| Crystal | System | Theory | Remark | Result |
|---|---|---|---|---|
| CF₂O* → CFO* + F* on Cu(111) | - | harmonic transition-state theory on optB88-vdW//rev-vdW-DF2 | the same calculation in rev-vdW-DF2 missed its lab check on barriers | log10 of the forward rate constant in s⁻¹ at 200 °C 6.7; log10 of the forward rate constant in s⁻¹ at 300 °C 7.4; log10 of the forward rate constant in s⁻¹ at 400 °C 7.9; log10 of the reverse rate constant in s⁻¹ at 300 °C, per site at unit coverages 4.7; log₁₀ of the surface reaction probability per collision from the gas phase at 300 °C -5.7 |
| amorphous Al₂O₃ with a surface OH density of 7.2 nm⁻² | C atom (bonded to 3 H and S) of intact adsorbed MeSH, coverage 0.90 per nm² | HSE06 ΔSCF on r²SCAN+rVV10 geometries | its lab check passed, but had no case like this; one small patch, and a learned potential made the glass; the surface is metastable, as it has a lower form | C 1s binding energy (referenced to the vacuum level of the adsorbate-free surface, calibrated to one measured line) 291.13 eV |